According to r²SCAN, C on O's site next to interstitial H in β-Ga2O3 (C2/m) (charge -1, on the O site with 3 Ga at 1.84 to 1.94 Å) (remark: such values missed their lab check, which had only other elements) has an initial-state Ga 2p binding-energy shift from the perfect crystal (one atom 2.1 Å from the defect's centre) of -0.82 eV, an initial-state Ga 2p binding-energy shift from the perfect crystal (mean over 2 atoms 2.2 Å from the defect's centre) of -0.76 eV, an initial-state Ga 2p binding-energy shift from the perfect crystal (mean over 2 atoms 2.8 Å from the defect's centre) of -0.26 eV and an initial-state Ga 2p binding-energy shift from the perfect crystal (one atom 3.1 Å from the defect's centre) of -0.22 eV. At the r²SCAN level, Ca replacing Ga (Ca_Ga) in wurtzite gallium nitride (P6_3mc) (charge -1) (remark: such values missed their lab check, which had only other elements) shows an initial-state Ga 2p binding-energy shift from the perfect crystal (mean over 9 atoms 3.2 Å from the defect's centre) of -0.48 eV and an initial-state Ga 2p binding-energy shift from the perfect crystal (one atom 3.3 Å from the defect's centre) of -0.46 eV.